Pb2SnS4 (Ama2) was studied in PET-MAD-S 1.6 (machine-learned potential), where its min. optical phonon freq. at Γ (imag. as negative) equals 23.34 cm-1.
cubic perovskite KTaO3 (-3% uniaxial strain along [111]) was studied in PBE (remark: doubtful: the result may have an error that comes from the set-up or the analysis), where its average electron effective mass equals 0.40 m0. Measurements on unstrained KTaO3 (perovskite, Pm-3m) find an electron mass of 0.69 m_e.
Within rSCAN, a 2D sheet of Pt3TeS2Se3 is found to have an ionization potential of 6.0 eV.
Within SevenNet-l3i5 (machine-learned potential), Cu6SnGa (Pmm2) is found to have a ΔHf of 0.0 eV/atom.
Within PBEsol, HfSi3C4 (P3m1) is found to have an average electron effective mass of 0.42 m0.
Within rev-vdW-DF2, GeZnSeTe (P-6m2) is found to have an atomic volume of 30 Å³ per atom.
Within r²SCAN, a 2D sheet of ordered In0.5Ga0.5S (+2% biaxial strain in its plane) is found to have a strain energy Es of 6.672 meV/atom and a mean in-plane 2D stress (positive = tensile) of 1.804 N/m.
Within PBE, Na2NbPO6 (R32) is found to have a calculated bandgap of 2.0 eV.